Calculated properties

r²SCAN on HSE06 geometries run on h-BN, hydrogen-hydrogen pair (H_i–H_i), at the measured lattice, charge -1, spin 1/2, about C2h symmetry (remark: this charge is never the stable one) finished: spin population summed over all B atoms = 0.39 electrons, spin population summed over all H atoms = 0.40 electrons, spin population summed over all N atoms = 0.21 electrons